DFT results

[r²SCAN] ZnGaInO4 (P2/m, No. 10), complex formed by a hydrogen interstitial and an aluminum-on-gallium substitution, Ga and Zn ordered in rows, charge +1, C1 but nearly Cs symmetry, local vibrational mode: the 4th highest of 4, a bend or wag of H across its bond to O (remark: may lie within the host's longitudinal optical band): mode kinetic energy fraction on the defect H = 0.59, fraction of the mode's kinetic energy on one O atom 1.80 Å from the defect Al atom = 0.05, fraction of the mode's kinetic energy on one O atom 0.97 Å from the defect H atom = 0.03, kinetic energy distribution (KED) fraction for one oxygen atom in the vicinity of the defect = 0.02
[r²SCAN] ZrHfO4 (Pc, No. 7), nitrogen interstitial, polar orthorhombic phase, Hf and Zr in alternate (001) planes, charge +1, C1 symmetry, local vibrational mode: the only one: mode kinetic energy fraction on the defect N = 0.67, fraction of the mode's kinetic energy on one O atom 1.40 Å from the defect N atom = 0.26, fraction of the mode's kinetic energy on one O atom 1.51 Å from the defect N atom = 0.06
[r²SCAN] 2H-MoS2 (P63/mmc), N on S's site next to interstitial H, 2H polytype, at the measured lattice, charge 0, C3v symmetry, local vibrational mode: the highest of 5, mainly a stretch of N-H: mode kinetic energy fraction on the defect H = 0.93, mode kinetic energy fraction on the defect N = 0.07, vibration angle of the defect's H atom with respect to the c-axis = 0 deg
[r²SCAN] monoclinic HfO2, complex formed by a carbon-on-oxygen substitution and a carbon-on-oxygen substitution, charge -1, at a 4-fold site of O and a 3-fold site of O, C1 symmetry, local vibrational mode: the only one, mainly a stretch of C-C: fractional contribution to the mode's kinetic energy from the defect's other carbon atom = 0.54, fraction of the mode's kinetic energy on one of the two C atoms of the defect = 0.46
[r²SCAN] zinc-blende GaAs (F-43m), C on As's site next to interstitial H, charge 0, C3v symmetry, local vibrational mode: the highest of 4, mainly a stretch of C-H: mode kinetic energy fraction on the defect H = 0.93, mode kinetic energy fraction on the defect C = 0.07, vibration angle of the defect's H atom from a ⟨111⟩ direction = 0 deg
[r²SCAN] α-Al2O3, complex formed by a zinc-on-aluminum substitution and a carbon-on-aluminum substitution, charge 0, C1 symmetry, local vibrational mode: the 3rd highest of 3, mostly of atoms other than the defect's C: fraction of the mode's kinetic energy on one O atom 1.32 Å from the defect C atom = 0.35, fraction of the mode's kinetic energy on one O atom 1.30 Å from the defect C atom = 0.32, fraction of the mode's kinetic energy on one O atom 1.27 Å from the defect C atom = 0.30
[r²SCAN] 4H-SiC (P63mc), B on Si's site next to interstitial C, 4H polytype, charge -1, Cs symmetry, local vibrational mode: the highest of 3, shared by the defect's B and C: mode kinetic energy fraction on the defect B = 0.50, mode kinetic energy fraction on the defect C = 0.48, vibration angle of the defect's B atom with respect to the c-axis = 67 deg
[r²SCAN] monoclinic ZrO2 (P21/c, No. 14), complex formed by a carbon-on-oxygen substitution and a carbon-on-oxygen substitution, charge -2, at a 4-fold site of O and a 3-fold site of O, C1 symmetry, local vibrational mode: the only one, mainly a stretch of C-C: fractional contribution to the mode's kinetic energy from the defect's other carbon atom = 0.54, fraction of the mode's kinetic energy on one of the two C atoms of the defect = 0.45
[r²SCAN] cubic BAs, complex formed by a hydrogen interstitial and a hydrogen interstitial, charge 0, C3v symmetry, local vibrational mode: the 3rd highest of 6, a bend or wag of H across its bond to B, 2-fold degenerate (remark: the cell may be too small): fractional contribution to the mode kinetic energy from the defect's hydrogen closest to boron = 0.98
[r²SCAN] GaN, complex formed by a lithium-on-gallium substitution and a germanium-on-gallium substitution, charge -1, Cs symmetry, local vibrational mode: the highest of 8, mostly of atoms other than the defect's Li (remark: may lie within the host's longitudinal optical band): fraction of the mode's kinetic energy on one N atom 2.08 Å from the defect Li atom = 0.70, kinetic energy distribution (KED) fraction for one germanium atom in the vicinity of the defect = 0.04, fractional contribution to the mode's kinetic energy from the larger contributor of 2 nitrogen atoms 2.01 Å from the defect's lithium = 0.04, kinetic energy distribution (KED) fraction for the more weakly contributing of 2 N atoms located 2.01 Å from the defect Li = 0.03
[r²SCAN] β-Si3N4 (P63/m, No. 176), complex formed by a phosphorus-on-silicon substitution and a magnesium-on-silicon substitution, charge -1, C1 symmetry, local vibrational mode: the 2nd highest of 4 found about its light atoms, mostly of atoms other than the defect's P (remark: further local modes may be missing): kinetic energy distribution (KED) fraction for one nitrogen atom in the vicinity of the defect = 0.40, fraction of the mode's kinetic energy on one N atom 1.57 Å from the defect P atom = 0.28, mode kinetic energy fraction on the defect P = 0.06
[r²SCAN] bixbyite In2O3 (Ia-3, No. 206), complex formed by a native oxygen interstitial and a native oxygen interstitial, charge 0, C1 symmetry, local vibrational mode: the 2nd highest of 2, mainly a stretch of O-O: modal KE fraction (O neighbor, 1.49 Å from defect O) = 0.50, fractional contribution to the mode's kinetic energy from the defect's other oxygen atom = 0.48, tilt of the oscillation direction away from ⟨111⟩ for the other O atom of the defect complex = 18 deg
[r²SCAN] β-Ga2O3, complex formed by a tin-on-gallium substitution and a carbon-on-oxygen substitution, charge +1, at a 3-fold site of O and a 6-fold site of Ga, Cs symmetry, local vibrational mode: the only one, mainly a stretch of Sn-C (remark: may lie within the host's longitudinal optical band): mode kinetic energy fraction on the defect C = 0.89
[r²SCAN] Si, complex formed by a carbon interstitial and substitutional germanium, charge -1, Cs symmetry, local vibrational mode: the 2nd highest of 2: mode kinetic energy fraction on the defect C = 0.74, kinetic energy distribution (KED) fraction for one silicon atom 1.76 Å from the defect's carbon = 0.20, kinetic energy distribution (KED) fraction for one silicon atom 1.80 Å from the defect's carbon = 0.05, vibration angle of the defect's C atom from a ⟨100⟩ direction = 23 deg
[r²SCAN] α-quartz SiO2 (P3221, No. 154), complex formed by a carbon-on-silicon substitution and a boron-on-silicon substitution, charge 0, C1 symmetry, local vibrational mode: the 5th highest of 6, in a phonon gap: fraction of the mode's kinetic energy on one O atom 1.38 Å from the defect B atom = 0.27, modal KE fraction (nearby Si, higher value of 2) = 0.24, mode kinetic energy fraction on the defect B = 0.17, fractional contribution to the mode's kinetic energy from the larger contributor of 2 oxygen atoms 1.36 Å from the defect's boron = 0.09, fraction of the mode's kinetic energy on a nearby Si atom (smaller contribution of 2 such atoms) = 0.09, kinetic energy distribution (KED) fraction for the more weakly contributing of 2 O atoms located 1.36 Å from the defect B = 0.05
[r²SCAN] GaP, native phosphorus interstitial, charge +1, Cs symmetry, local vibrational mode: the highest of 6 found about its light atoms (remark: further local modes may be missing): mode kinetic energy fraction on the defect P = 0.50, kinetic-energy fraction of the mode carried by the higher-contributing of 2 P atoms 2.19 Å from the defect's P = 0.24, kinetic energy distribution (KED) fraction of the mode for P at 2.19 Å from the defect P (lower-share atom of 2) = 0.23, vibration angle of the defect's P atom from a ⟨110⟩ direction = 0 deg
[r²SCAN] cubic Y2O3 (Ia-3), Si on Y's site next to a vacancy of Y, charge -2, C1 symmetry, local vibrational mode: the 4th highest of 4, mainly a stretch of O-Si: KE(O)/KE(mode) for O at 1.69 Å from defect Si (maximum over 3 such atoms) = 0.50, mode kinetic energy fraction on O at 1.69 Å from the defect Si atom (2nd highest value among 3 such neighbors) = 0.16, mode kinetic energy fraction on the defect Si = 0.15, fraction of the mode's kinetic energy on one O atom 1.64 Å from the defect Si atom = 0.09, fraction of the mode's kinetic energy on an O atom 1.69 Å from the defect's Si (3rd largest fraction among 3 such atoms) = 0.06
[r²SCAN] zircon-type HfSiO4, complex formed by a hydrogen interstitial and an aluminum-on-silicon substitution, charge 0, C1 symmetry, local vibrational mode: the 3rd highest of 4, a bend or wag of H across its bond to O, in a phonon gap: mode kinetic energy fraction on the defect H = 0.72, fraction of the mode's kinetic energy on one O atom 0.98 Å from the defect H atom = 0.14, vibration angle of the defect's H atom with respect to the c-axis = 19 deg
[r²SCAN] zinc-blende SiGe, complex formed by a hydrogen interstitial and the silicon vacancy, an ordered alloy, charge +1, C3v symmetry, local vibrational mode: the 2nd highest of 2, a bend or wag of H across its bond to Ge, 2-fold degenerate (remark: the cell may be too small): mode kinetic energy fraction on the defect H = 0.90